Simulation summary

| formula | case | functional | remark | result |
|---|---|---|---|---|
| loss of one Br atom from adsorbed Hf(NH)Br3 to the Hf/N-terminated HfN(100) surface, leaving Hf(NH)Br2* and Br* | - | rev-vdW-DF2 | this method puts whole depositions too far uphill | reaction energy (each species adsorbed separately) 0.63 eV |
| the reaction ScBr2* + H* → ScBr* + HBr* on Sc/Si-terminated ScSi(010) (axes c < a < b) | - | optB88-vdW//rev-vdW-DF2 | this method puts whole depositions too far uphill | reaction energy (each species adsorbed separately) 3.42 eV |
| α-cristobalite SiO2(101) surface with a single-silanol density of 4.9 nm⁻² | reaction O-SiH2(NEt2)* + OH → O-SiH2(OH)* + NEt2 (ligand's substitution by a radical; following O-H* + SiH2(NEt2)2 → O-SiH2(NEt2)* + HNEt2; the grafted Si is bonded to one O of the surface), 1.63 nm² supercell | rev-vdW-DF2//r2SCAN+rVV10 | not checked against measurements | reaction energy (from the separated reactants to the separated products) -1.33 eV; reaction energy (from the separated reactants to the separated products, at the best site found) -1.62 eV; reaction energy (from the separated reactants to the adsorbed products, before desorption) -2.10 eV; desorption energy of the gaseous product 0.77 eV |
| reaction of adsorbed MoOCl4 with adsorbed hydrogen to form adsorbed MoOCl3 and adsorbed HCl on Mo/Si-terminated tetragonal MoSi2(110) | - | RPBE//rev-vdW-DF2 | this method puts whole depositions too far uphill | reaction energy (each species adsorbed separately) 0.39 eV |
| the reaction CO2* → CO* + O* on Si-terminated HfSi(210) (axes b < c < a) | - | r2SCAN+rVV10//rev-vdW-DF2 | not checked against measurements | reaction energy (each species adsorbed separately) -1.08 eV |
| forward step Co(CH3NC(CH3)NCH2)* → Co* + CH3NC(CH3)NCH2* on the mixed Co/Si-terminated CoSi2(110) surface | - | RPBE//rev-vdW-DF2 | this method puts whole depositions too far uphill | reaction energy (each species adsorbed separately) -0.81 eV |
| the reaction CH3NCH* → CH3NC* + H* on Al/Ru-terminated RuAl(110) | - | RPBE//rev-vdW-DF2 | not checked against measurements | reaction energy (each species adsorbed separately) -0.23 eV |
| step in which adsorbed CH3CH and adsorbed O react to give adsorbed CH2CH and adsorbed OH on Ir(100) | - | r2SCAN+rVV10//rev-vdW-DF2 | not checked against measurements | reaction energy (each species adsorbed separately) -0.68 eV |